DFT results

* Sr2HfZrSb4 (P2/m, no. 10), same cell size and shape as Ca2HfZrSb4: r²SCAN mean nearest-neighbour distance 2.974 Å, mean bond length between the Sr site and its 6 nearest neighbours 3.199 Å
* Mn2CuSnS4 (I-42m, no. 121): MACE-MPA-0 (machine-learned potential) E_f -0.45 eV/atom
* Cu4CdHgI8 (Amm2): PBEsol calculated E_g 0.71 eV
* SrAcFeO4 (I4mm, no. 107), magnetic configuration: parallel: HSE06 magnetization M 0.71 μB/atom